Calculated properties

IrGa (space group P63/mmc); LDA; computed E_gap 0.00 eV